DFT results

Compound, Symmetry, System, Theory, Remark, Result
Cu2CdSiSeS3, Cm, "substitutional N on the S site (N_S), site 2a at 0.89 0 0.74", r2SCAN with HSE06 band edges, further charges may be stable, unpaired electrons (charge 0) 1; unpaired electrons (charge -1) 0.00
CsRb2CdH5, I4/mcm, Cs interstitial (Cs_i), r2SCAN with HSE06 band edges, -, unpaired electrons (charge +1) 0.00; unpaired electrons (charge 0) 1
β-Al2TiO5, Cmcm, H interstitial defect (H_i), r2SCAN with HSE06 band edges, -, unpaired electrons (charge +1) 0.00; unpaired electrons (charge 0) 1; unpaired electrons (charge -1) 0.00
Nb2MoO8, P1, Mo interstitial (Mo_i), r2SCAN with HSE06 band edges, further charges may be stable, unpaired electrons (charge +6) 0.00; unpaired electrons (charge +5) 1; unpaired electrons (charge +4) 0.00; unpaired electrons (charge +3) 1